{"compound": "CuPbAsO4", "space_group": "P-1", "method": "HSE06", "calculated direct gap E_g,dir [eV]": 3.423}
{"compound": "Ga2SiSe", "space_group": "I-42d, no. 122", "system": "-1% (100) biaxial strain", "method": "r²SCAN", "length of lattice vector c [Å]": 11.37, "density [g/cm³]": 4.468, "mean nearest-neighbour distance [Å]": 2.419, "shortest Si–neighbor distance in the first coordination shell [Å]": 2.376, "maximum distance from Si to its first-shell neighbors [Å]": 2.378, "lattice strain perpendicular to the (100) planes [%]": 0.946}
{"compound": "Ba2HFI2", "space_group": "P-4m2, no. 115", "system": "uniaxially strained by +1.6% along [110]", "method": "r²SCAN", "lowest zone-center optical phonon frequency (negative if imaginary) [1/cm]": 63.29, "mean electronic dielectric constant ε_∞": 3.816, "n_avg (long-wavelength limit, mean over directions)": 1.954}
{"compound": "B2 PtAl", "space_group": "Pm-3m, no. 221", "method": "PET-OMAD-S (machine-learned potential)", "volume [A^3/atom]": 14.3}